DFT results

HSE06 gives Fe on Ga's site next to interstitial Li in wurtzite GaN [P63mc] (in its lowest form at each charge) (remark: not checked against measurements) a Fermi level above E_V at which the stable charge state changes between +1 and 0, for a hydrostatic volume change of -1.5% of 2.011 eV, a Fermi level above E_V at which the stable charge state changes between +1 and 0, for a hydrostatic volume change of +1.5% of 1.960 eV, a (+1/0) charge transition level above the VBM at -2% biaxial strain in the (001) plane of 1.937 eV, a (+1/0) charge transition level above the VBM at +2% biaxial strain in the (001) plane of 1.877 eV, a thermodynamic transition level (+1/0) relative to the valence band maximum, uniaxial stress along [100] giving -1% strain, energetically preferred orientation of 1.937 eV and a thermodynamic transition level (+1/0) relative to the valence band maximum, uniaxial stress along [100] giving +1% strain, energetically preferred orientation of 1.943 eV.